Calculated properties

In₆Sr₄O₁₂Te [No. 217] by SevenNet-0 (machine-learned potential) -> volume per atom 24.0 A^3/atom